{"formula": "lead copper zinc phosphide Pb3Cu2Zn2P4", "sg": "P-3m1, No. 164", "xc": "PBEsol", "density of states within about 0.4 eV of the Fermi energy [states/eV per atom]": 0.220}
{"formula": "W3ZrS7Te", "sg": "P3m1", "case": "at 2 GPa", "xc": "revTPSS", "remark": "doubtful: the average over energy may be far from the value at the Fermi level itself, and can even change the other way", "density of states within about 0.4 eV of the Fermi energy [states/eV per atom]": 0.157}
{"formula": "lithium tantalum oxide Li2TaO3", "sg": "C2/c, No. 15", "xc": "r²SCAN", "density of states within about 0.4 eV of the Fermi energy [states/eV per atom]": 0.304, "total energy with respect to the C2/m-ordered phase [meV per atom]": 37.13}
{"formula": "Pt6AlIn", "sg": "I4/mmm", "xc": "SG4", "density of states within about 0.4 eV of the Fermi energy [states/eV per atom]": 0.621}
{"formula": "Fe-Pt-Ni compound Fe6PtNi", "sg": "P4/mmm, No. 123", "case": "P4/mmm atomic arrangement with 67% mixed pairs", "xc": "PBEsol", "remark": "doubtful", "density of states within about 0.4 eV of the Fermi energy [states/eV per atom]": 0.934}
{"formula": "Sc4SiSe2S", "sg": "Cmmm, No. 65", "xc": "HISS+SOC", "density of states within about 0.4 eV of the Fermi energy [states/eV per atom]": 0.307}
{"formula": "Sr4In2Hg6Sn3Ge5", "sg": "Fmm2", "xc": "PBEsol", "density of states within about 0.4 eV of the Fermi energy [states/eV per atom]": 0.298}
{"formula": "zirconium palladium silicide Zr3PdSi3", "sg": "C2/m, No. 12", "xc": "N12", "density of states within about 0.4 eV of the Fermi energy [states/eV per atom]": 0.465}